First-principles data

According to HISS, the Ge_Al substitutional at a three-N-backed Al dangling-bond site near a Si3N4/polar-face Al0.25Ga0.75N interface (0.7 Å from interface 1 on the Al0.25Ga0.75N side, metal-face Al0.25Ga0.75N(0001) in contact with Si3N4) (remark: one site in one model; a hybrid's energy for a metal is a doubtful reference; not checked against measurements) has a passivation reaction energy (negative if exothermic) exchanging atoms with Ge and fcc Al (Fermi level at mid-gap of Al0.25Ga0.75N) of 2.79 eV.